First-principles data

Sn3Ge5 (I-42m) by HSE06 (remark: doubtful: the cell and its end members may not have kept one structure) -> energy of mixing from Sn and Ge in the I41/amd structure 36.55 meV/atom
SnGe₇ (I4̄2m, #121) by vdW-DF3-opt2 (remark: doubtful: the cell and its end members may not have kept one structure) -> energy of mixing from Sn and Ge in the I41/amd structure 14.54 meV/atom